Calculated properties

Crystal & Case & Theory & Net spin on all the Ga atoms [electrons] & Net spin on all the Li atoms [electrons] & Net spin on all the Mn atoms [electrons] & Net spin on all the N atoms [electrons] \\
\hline
gallium(III) nitride & pair made of a Mn substitutional on Ga and an interstitial Li atom, Q = +1, S = 2, ~C1 & hybrid DFT (HSE06) & 0.10 & 0.02 & 3.80 & 0.07 \\